{"formula": "AlB2-type HfB₂", "sg": "P6/mmm, no. 191", "case": "+1.5% biaxial strain in the (10-10) plane", "xc": "DFT-PBEsol", "remark": "without LO-TO splitting", "top optical phonon [cm⁻¹]": 832}
{"formula": "Mn₈B₃C", "sg": "P422, no. 89", "xc": "OFR2", "volume [Å³ per atom]": 8.5}
{"formula": "Zr4S2TeSe5", "sg": "P1", "xc": "HSE06+D3(BJ)", "mean electron mass [electron masses]": 0.44}
{"formula": "WNb", "sg": "Amm2, no. 38", "xc": "DFT-r2SCAN", "resistivity at 300 K [μΩ cm]": 6.3}
{"formula": "CuIn", "sg": "P6/mmm", "xc": "DFT-r2SCAN", "resistivity times mean free path, ρλ (along c) [10⁻¹⁶ Ω m²]": 10.54}
{"formula": "In₃AlS₂Se₄", "sg": "P1, no. 1", "xc": "DFT-r2SCAN", "energy of formation [eV per atom]": -0.80}
{"formula": "Ag₂CsI₃", "sg": "Immm, no. 71", "xc": "SevenNet-0+D3(BJ) (machine-learned potential)", "remark": "without LO-TO splitting", "top optical phonon [cm⁻¹]": 111}
{"formula": "ZnBaAsI", "sg": "R3̄m, no. 166", "xc": "PBEsol+D3(BJ)", "mean electron mass [electron masses]": 0.14}
{"formula": "InCsO₂", "sg": "R3̄m, no. 166", "xc": "DFT-r2SCAN", "lattice constant a [Å]": 3.422, "lattice constant c [Å]": 20.11, "density [g/cm³]": 6.835, "mean distance to the nearest neighbour [Å]": 2.443, "mean distance from In to its 6 nearest neighbours [Å]": 2.256}
{"formula": "In₃B₂As₅", "sg": "Imm2, no. 44", "xc": "r2SCANh", "volume [Å³ per atom]": 21.5}
{"formula": "Nb₂ReS₂Se₄", "sg": "P3m1, no. 156", "xc": "DFT (LDA)", "remark": "doubtful", "energy of formation [eV per atom]": -0.69}
{"formula": "NaZnSeH", "sg": "R-3m", "case": "-1.5% biaxial strain in the (11-20) plane", "xc": "rev-vdW-DF2", "volume [Å³ per atom]": 18.4}
{"formula": "CdMgSSe", "sg": "P3m1, no. 156", "xc": "DFT-PBEsol", "volume [Å³ per atom]": 25.3}
{"formula": "LiNaK₂SSe", "sg": "Pmm2, no. 25", "xc": "WC", "elastic Debye temperature [K]": 271.9}
{"formula": "TiCo₂Si₂", "sg": "I4/mmm, no. 139", "xc": "PET-OMat-S (machine-learned potential)", "bulk modulus [GPa]": 174}
{"formula": "Zn₂HgMgTe₄", "sg": "I4̄2m, no. 121", "xc": "DFT-HSE06", "bulk modulus [GPa]": 43}
{"formula": "Ta₂Hf", "sg": "P6̄m2, no. 187", "xc": "DFT-HSE06", "volume [Å³ per atom]": 19.4}
{"formula": "AlV", "sg": "Cmmm, no. 65", "xc": "DFT-r2SCAN", "lattice constant b [Å]": 3.905, "lattice constant c [Å]": 4.032, "density [g/cm³]": 4.611, "mean distance to the nearest neighbour [Å]": 2.644, "shortest distance from V to another atom [Å]": 2.644}
{"formula": "Al₂Pt₄ScY", "sg": "P6̄m2, no. 187", "xc": "DFT-PBEsol", "bulk modulus [GPa]": 152}
{"formula": "ZnCd₃S₃Te", "sg": "P3m1, no. 156", "case": "+1.5% biaxial strain in the (0001) plane", "xc": "Stillinger-Weber (force field)", "volume [Å³ per atom]": 25.8}
{"formula": "SrBa₂Br₆", "sg": "P6̄2m, no. 189", "xc": "DFT-PBEsol", "remark": "without LO-TO splitting", "top optical phonon [cm⁻¹]": 144}
{"formula": "In₃AuAs₂Te₂", "sg": "P4̄m2, no. 115", "case": "at 6 GPa", "xc": "PET-OMat-S (machine-learned potential)", "remark": "without LO-TO splitting", "top optical phonon [cm⁻¹]": 232}
{"formula": "zinc-blende BeSe", "sg": "F4̄3m, no. 216", "case": "+1% biaxial strain in the (001) plane", "xc": "DFT (LDA)", "volume [Å³ per atom]": 16.6}
{"formula": "Hg₂LiBSe₄", "sg": "I4̄, no. 82", "case": "-3% biaxial strain in the (001) plane", "xc": "PBE0", "lowest optical phonon at the zone centre (negative if imaginary) [cm⁻¹]": 32.29}
{"formula": "CaSrBa₂Se₄", "sg": "P2/m, no. 10", "xc": "DFT-PBEsol", "remark": "without LO-TO splitting", "top optical phonon [cm⁻¹]": 184}
{"formula": "RuLaGeN", "sg": "P4/nmm, no. 129", "xc": "PET-OMat-S (machine-learned potential)", "lowest optical phonon at the zone centre (negative if imaginary) [cm⁻¹]": 58.04}
{"formula": "AgTi4SnC2", "sg": "P-6m2", "xc": "r2SCAN+rVV10", "volume [Å³ per atom]": 14.4}
{"formula": "Zn₄CdS₃Se₂", "sg": "R3m, no. 160", "xc": "DFT-r2SCAN", "lattice constant a [Å]": 3.933, "lattice constant c [Å]": 48.98, "density [g/cm³]": 4.768, "mean distance to the nearest neighbour [Å]": 2.388}
{"formula": "Cu₄YMg", "sg": "F4̄3m, no. 216", "xc": "DFT-PBEsol", "energy of formation [eV per atom]": -0.24}
{"formula": "LiPd₂Pt", "sg": "P4/mmm, no. 123", "xc": "DFT-r2SCAN", "volume [Å³ per atom]": 14.2}
{"formula": "Al₃Co₄Si", "sg": "P4/mmm, no. 123", "xc": "DFT-HSE06", "remark": "doubtful", "bulk modulus [GPa]": 146}
{"formula": "Pb₅Se₃Te₂", "sg": "Immm, no. 71", "case": "at 1 GPa", "xc": "MACE-MPA-0 (machine-learned potential)", "volume [Å³ per atom]": 31.6}